compound & symmetry & case & method & remark & total magnetic moment per atom [μB per atom] & expt. \\
\hline
Fe3Ge & Pm-3m & -0.8% biaxial strain in the (001) plane & mBEEF & - & 1.88 & unstrained Fe3Ge (cubic L1_2 (ε1), Pm-3m): saturation moment per atom = 1.65 μB (0 K) \\
Rb₂CuBr₃Cl & Amm2 & on the lattice of Rb2AgBr3Cl & MS-B86bl & - & 0.14 & - \\
CaMn₂NAs & Cmcm & - & HSE06 & doubtful: it relaxed to a cell whose proportions differ from the given one's by over 8% & 0.00 & - \\
MnFeCo₆B₄ & Amm2 & - & HSE06 & - & 1.22 & - \\
Cu₂CoSiSe₄ & Fmm2 & - & GGA-PBEsol & - & 0.00 & - \\
KCoO₂ & P4/nmm & - & r²SCAN & not the ground state & 1.00 & - \\
VCu3 & I4/mmm & on the lattice of VNi3 & GGA-PBEsol & - & 0.16 & - \\
SRO & I4/mcm & -1% biaxial strain in the (110) plane & LDA & - & 0.25 & unstrained SrRuO3 (Pnma): saturation moment per atom = 0.32 μB \\
Mn₅NiSn₂N₂ & I4/mmm & - & GGA-PBEsol & doubtful & 0.49 & - \\
Li₂MnSnSe₄ & I4̄ & -1.5% biaxial strain in the (001) plane & GGA-PBEsol & - & 0.00 & - \\
LiNiAl₂ & Fm3̄m & on the lattice of LiPtAl2 & r²SCAN+rVV10 & - & 0.00 & - \\
Ba₂IrZnO₆ & Fm3̄m & - & HSE06 & not the ground state & 0.30 & - \\
PtCoNi₂Si₂ & P4mm & on the lattice of PtPdNi2Si2 & optB88-vdW & - & 0.05 & - \\
RuPt₃Ni₂ & P3m1 & on the lattice of RuCo3Ni2 & optB88-vdW & - & 0.20 & - \\
1T-vanadium disulfide & - & - & r²SCAN-L & - & 0.30 & - \\
Sr₂Fe₂MnCoSi₄ & C222 & - & r²SCAN & doubtful: the cell isn't fully relaxed & 0.90 & - \\
Y₃Co₂Ga & P4/mmm & - & GGA-PBEsol & - & 0.16 & - \\
manganese germanium nitride & P6₃/mmc & - & LDA & - & 0.44 & - \\
Sc₆CuP₂ & P6̄2m & - & r²SCAN+D3(BJ)-ATM & - & 0.60 & - \\
Mg₃Mn₃Se₄Te₂ & P3m1 & +3% biaxial strain in the (0001) plane & LDA & not the ground state & 1.25 & - \\
Ta₂MnVPt₄ & Cmmm & - & MS-B86bl & - & 0.46 & - \\
ZrCo₂P₂ & I4/mmm & - & LDA & - & 0.21 & - \\
Hf₂TiAl & Fm3̄m & - & MN12-SX & - & 0.74 & - \\
CoPdSi & F4̄3m & on the lattice of IrPdSi & LDA & - & 0.00 & - \\
manganese(II) sulfide & I4̄m2 & - & v2-sregTM & - & 0.00 & - \\
VWS2Te2 & P-6m2 & - & rVV10 & - & 0.12 & - \\
CrNb₂CN₂ & Immm & +3% biaxial strain in the (010) plane, other dimensions held & HSE06 & - & 0.00 & - \\
TaV₃CN₃ & P4mm & on the lattice of TaNb3CN3 & LDA & - & 0.18 & - \\
Na₂MnSnSTe₃ & Cm & - & GGA-PBEsol & - & 0.52 & - \\
tau-MnAl & P4/mmm & +0.5% uniaxial strain along [100] & BEEF-vdW & - & 1.17 & - \\
CuCl₃ & C2/m & - & HSE06+D3(BJ) & not the ground state & 0.50 & - \\
VNiIrPt & Pmmm & - & LDA (VWN) & - & 0.04 & - \\